DFT results

[transition-state theory on optB88-vdW//r2SCAN+rVV10 (no better than guessing on published processes)] bare TiN(100) vs. amorphous SiO2 (4.1 OH nm⁻²), initial uptake of MoCl5 after the inhibitor aniline (100 Pa; a full layer wherever it stays), at 10 Pa precursor (remark: r2SCAN+rVV10 missed its lab check on sticking probabilities; first steps on ideal surfaces, not a film's selectivity; one patch of a glass that a learned potential made; the slab has a lower form; this approach missed its lab check on selectivity; uptake on SiO2 may be too low; uptake on TiN(100) is rough): base-10 logarithm of the TiN(100)-to-SiO2 uptake rate ratio at 250 °C = -8.5